Computed values

* monoclinic La$_{5}$O$_{12}$Pt$_{2}$ in C2/m, monoclinic: r2SCAN+rVV10 G 53 GPa, E-modulus 141 GPa
* monoclinic InNb$_{3}$O$_{9}$ in P2$_{1}$, monoclinic: DFT (r2SCAN) G 43 GPa, E-modulus 111 GPa
* CaLaCrVO6 in Pc: DFT (r2SCAN) G 98 GPa, E-modulus 250 GPa
* Hf2CAs in P63/mmc: DFT (r2SCAN) G 120 GPa, E-modulus 295 GPa